K<sub>2</sub>FeVS<sub>4</sub> (#70); r²SCAN+rVV10 shifted to the HSE06 gap; n<sub>a</sub>(589 nm) 2.96; refractive index for 589 nm light polarised parallel to the b-axis 2.28; n<sub>c</sub>(589 nm) 2.20
C<sub>7</sub>H<sub>3</sub>OClF<sub>2</sub> (#2); r²SCAN+rVV10 shifted to the HSE06 gap; refractive index n for 589 nm light polarised nearly perpendicular to (010) 1.49; index of refraction at 589 nm along a principal axis tilted 19° from a 1.97; 589 nm refractive index for polarization 32° off the c-axis 2.00
ScInF6 (R-3); r²SCAN shifted to the HSE06 gap; n(E ⊥ c) at 589 nm 1.45; n<sub>c</sub>(589 nm) 1.46
LiInCl<sub>2</sub> (#46); r²SCAN+rVV10 shifted to the HSE06 gap; n<sub>a</sub>(589 nm) 2.05; refractive index for 589 nm light polarised parallel to the b-axis 2.13; n<sub>c</sub>(589 nm) 2.48